DFT results

Within LAK on r²SCAN geometries, an In atom (bonded to 5 O; to 6 O without the defect; 2.37 Å from the defect) at an O vacancy holding one H (charge +1; as H on metal; the missing O was bonded to 2 In, 1 Ga and 1 Zn; nearest metals Ga at 2.0 Å, In at 2.3 Å, Zn at 2.3 Å, In at 2.4 Å and Zn at 3.3 Å) in amorphous-phase InGaZnO$_4$ (remark: such values missed their lab check, which had only other elements; a learned potential made the glass; the sign means little, as η is near 1) is found to have a C_Q(¹¹⁵In) of 207 MHz.